Computed values

Cu9Ag [Cmmm, no. 65] | r²SCAN | lattice parameter a: 3.653 Å | lattice parameter b: 18.07 Å | lattice constant c: 3.652 Å
PdPtLa2 [R-3m, no. 166] | HISS | computed VBM–CBM gap: 0.00 eV
BiGaZn [F-43m, no. 216], neutral Zn-site vacancy, 24-atom simulation cell, with respect to the elemental phases | mBEEF (remark: doubtful: it includes the strain energy of another functional's geometry) | formation energy: 0.21 eV
HfKO3 [C2/m, no. 12] | PBEsol (remark: doubtful) | hole conductivity effective mass (directional harmonic mean): 3.033 m0